DFT results

* AgBi6S9 [No. 12], at the r2SCAN equilibrium geometry, lattice constants ordered b < a < c: HSE06 + Boltzmann transport with a constant mean free path (remark: the same calculation in r2SCAN missed its lab check; without dispersion, so weakly bound layers or chains may lie too far apart; a component's sign depends on the scattering that is assumed; so anisotropic that a polycrystal's value can lie far from the mean; numerically unsure, as it hardly conducts in one direction) orientationally averaged weak-field ordinary Hall coefficient at 295 K -70.0 ×10⁻¹⁰ m³/C
* GaN(0001), with three F for every four top Ga atoms, top Ga atom (originally bonded to 3 N and 3 F) carrying 1 CH3 (the surface has 1 F fewer), cell area 1.40 nm²: r²SCAN+rVV10 (remark: the polar slab has an unscreened field) Bader charge q of the gallium atom 1.52 e, total Bader charge of the ligands -0.31 e, outward displacement Δz of the gallium atom 0.11 Å, d_min(Ga–surface) 2.00 Å, number of bonds anchoring the gallium atom to the surface that remain 3
* 3C-SiC, La-on-C substitution, μi = μi(pure element) for every species: r²SCAN with HSE06 band edges (remark: not converged with the cell's size; an unsure finite-size correction; not checked against measurements) ΔHf (EF = E_VBM + Eg/2) 10.28 eV, defect charge state q (EF at midgap) 2 e
* free-standing (011) slab of monoclinic (P21/c) ZrO2 with 5 cation layers, zero adsorbate coverage: r²SCAN+rVV10 (remark: not checked against measurements) ⟨M–O⟩ bond length of 2-coordinated O at the higher-vacuum-level termination 2.05 Å, average Bader charge of O bonded to 2 cations at the surface with the higher vacuum level -1.29 e, ⟨M–O⟩ bond length of 3-coordinated O at the higher-vacuum-level termination 2.12 Å, average Bader charge of O bonded to 3 cations at the surface with the higher vacuum level -1.29 e